Computed values

Ca2CuZnAl2Sb2O12 (101) [P4_2/n, no. 86] by r²SCAN -> E_surf 1.64 J/m^2